Simulation summary

With r2SCAN meta-GGA, we obtain for B₇P₂As₃Sb₂ [R3m] (+3.6% biaxial strain in the (11-20) plane, other dimensions held) (remark: doubtful: two programs disagree under PBEsol) an energy relative to the unstrained cell of 38.17 meV/atom. With vdW-DF2, we obtain for scheelite-type ScVO₄ [I4₁/a] (+1.5% biaxial strain in the (001) plane) an energy relative to the unstrained cell of 4.137 meV/atom and a mean in-plane stress, positive in tension of 3.804 GPa. With PET-MAD-S 1.6 (machine-learned potential), we obtain for beta-NaFeO2-type ZnGeN₂ (+2% uniaxial strain along [100]) an energy relative to the unstrained cell of 3.831 meV/atom and a uniaxial stress, positive in tension of 5.444 GPa. With r2SCAN+rVV10, we obtain for CaN₂Cl₂ [C2/m] (+1.6% biaxial strain in the (001) plane) an energy relative to the unstrained cell of 1.471 meV/atom and a mean in-plane stress, positive in tension of 0.563 GPa. With PET-MAD-S 1.6 (machine-learned potential), we obtain for monoclinic ZrMo₂O₈ [C2/c] (+1% uniaxial strain along [100]) an energy relative to the unstrained cell of 0.295 meV/atom and a uniaxial stress, positive in tension of 0.792 GPa. Calculations on AcZn₂PN₄ [I4̄2m] (+2.25% biaxial strain in the (100) plane) with PET-MAD-S 1.6+D3(BJ) (machine-learned potential) yield an energy relative to the unstrained cell of 8.512 meV/atom and a mean in-plane stress, positive in tension of 4.773 GPa. Calculations on CdAs₂ [I4₁22] (+1.6% uniaxial strain along [001], other dimensions held) with PET-OMAD-S (machine-learned potential) yield an energy relative to the unstrained cell of 1.589 meV/atom and a uniaxial stress, positive in tension of 1.250 GPa. With r2SCAN+SOC, we obtain for ordered Ga₀.₂Al₀.₈P₀.₂Sb₀.₈ [R3m] (+3% biaxial strain in the (0001) plane, other dimensions held) an energy relative to the unstrained cell of 20.96 meV/atom and a mean in-plane stress, positive in tension of 3.813 GPa. With DFT (PBEsol), we obtain for RuIn₃ [P4₂/mnm] (+1% biaxial strain in the (110) plane) an energy relative to the unstrained cell of 2.406 meV/atom and a mean in-plane stress, positive in tension of 1.722 GPa. With PET-OMAD-S (machine-learned potential), we obtain for Pb₄SnSTe₄ [R3̄m] (+2% biaxial strain in the (10-10) plane, other dimensions held) an energy relative to the unstrained cell of 7.245 meV/atom and a mean in-plane stress, positive in tension of 1.788 GPa. Calculations on HgB₂C₈N₈ [P3̄m1] (-3% biaxial strain in the (0001) plane) with r2SCAN+D3(BJ) yield an energy relative to the unstrained cell of 3.656 meV/atom and a mean in-plane stress, positive in tension of -1.167 GPa. Calculations on trigonal Se (+3% uniaxial strain along [0001]) with rev-vdW-DF2 yield an energy relative to the unstrained cell of 4.392 meV/atom and a uniaxial stress, positive in tension of 1.894 GPa. Calculations on Hf₂GeN₄ [I4̄2d] (+2.4% uniaxial strain along [001]) with DFT (PBEsol) yield an energy relative to the unstrained cell of 5.172 meV/atom and a uniaxial stress, positive in tension of 5.354 GPa. With SevenNet-l3i5 (machine-learned potential), we obtain for NbTaV [Imma] (+3% shear strain between [100] and [001]) an energy relative to the unstrained cell of 1.153 meV/atom and a shear stress of 0.720 GPa. With DFT-LDA, we obtain for NaAgF₆ [R3̄] (+1% uniaxial strain along [1-100]) an energy relative to the unstrained cell of 0.082 meV/atom and a uniaxial stress, positive in tension of 0.212 GPa. With r2SCAN meta-GGA, we obtain for PbSe₂ [I4/mcm] (+1.5% uniaxial strain along [100], other dimensions held) an energy relative to the unstrained cell of 1.291 meV/atom and a uniaxial stress, positive in tension of 1.000 GPa.